First-principles data

| formula | case | theory | Wiberg bond index of the Cd–Te bond to the leaving group | intrinsic atomic orbital (IAO) charge on the Cd center [e] | partial charge on the leaving tellurium from intrinsic atomic orbital analysis [e] |
|---|---|---|---|---|---|
| earliest intermediate in the Br2 oxidation, in water, of the Cd-Te linkage of the CdTe cluster model Cd(OH)(H2O)2-TeH | 3 further explicit waters, etchant at 1 mol/L, multistep oxidation; at this point: with the bond whole and no new group other than water on the metal | ωB97M-V/SMD//B3LYP-D4 | 0.34 | 1.48 | 0.31 |